Compound & Symmetry & System & lab value & Functional & Remark & Calculated bandgap energy [eV] \\
\hline
monoclinic BaBiO$_3$ & C2/m & sheared by +1.8% between the [010] and [100] axes & - & r²SCAN+rVV10 & - & 0.3 \\
Sc$_6$TeO$_{12}$ & R-3 & under an applied pressure of 4 GPa & - & PBE0 & - & 6.4 \\
Be$_4$Zn$_2$Se$_5$Te & P3m1 & ε$_{biax}$ = +1% in the (0001) plane & - & HSE06 & - & 2.9 \\
ScTaO$_4$ & Cmmm & +2% uniaxial deformation along [010], cell otherwise fixed & - & B3LYP & - & 4.1 \\
K$_2$HgSiTe$_4$ & I-42m & - & - & mBJ & - & 1.4 \\
CsScS$_2$ & P6$_3$/mmc & - & - & HSE06 & - & 2.7 \\
Hf$_2$TiRu & P4/mmm & ε$_{biax}$ = +1.5% in the (001) plane & - & r²SCAN & - & 0.0 \\
Sb$_7$O$_5$F$_{11}$ & C2 & under an applied pressure of 7.5 GPa & - & PBEsol & - & 3.6 \\
MgCdS$_2$ & Cm & - & - & HSE06 & - & 3.2 \\
FePt & R-3m & - & FePt (P4/mmm): band gap = 0 eV (metallic, no gap) & SCAN & - & 0.0 \\
GeSiO$_4$ & Cmmm & - & - & HSE06 & - & 5.4 \\
CsKUBr$_6$ & F-43m & - & - & HISS & doubtful & 0.0 \\
NaLi2AcSb2 & P-3m1 & - & - & B1WC & - & 1.0 \\
Mg$_2$Pd$_2$TeSeO$_{12}$ & C2 & - & - & TASK & - & 2.2 \\
AgAuS & P2$_1$/m & - & - & HSE06+D3 & - & 1.0 \\
FeCoPd$_4$Cu$_{10}$ & C2/m & at the lattice parameters of FeCoPd$_4$Ni$_{10}$ & - & r²SCAN & - & 0.0 \\
K2TaNbO6 & Cm & - & KTa0.5Nb0.5O3 (alloy): band gap = 3.6 eV & DD-r²SCANH & - & 4.2 \\
CaSnSb$_2$ & I-42d & - & - & HSE06 & - & 0.6 \\
HfTiAs & P-62m & - & - & PBEsol+DMFT & - & 0.0 \\
La4GeAsTe2 & P2/m & -1% biaxial strain in the (010) plane & - & HSE06 & - & 0.0 \\
Ta$_2$NbWSe$_8$ & Pmm2 & ε$_{biax}$ = +1.5% in the (010) plane & - & rev-vdW-DF2 & - & 0.0 \\
Hf$_3$TiS$_8$ & - & 2D form, at the lattice parameters of Hf$_3$TiSe$_8$ & - & GW (G₀W₀@r²SCAN) & - & 2.7 \\
NaLaSn$_2$O$_6$ & P4/mmm & - & - & r²SCAN+rVV10 & - & 2.5 \\
Sn2Co4CuMn & P4/mmm & -0.75% (001) biaxial strain & - & HSE06 & doubtful: the cell isn't fully relaxed & 0.0 \\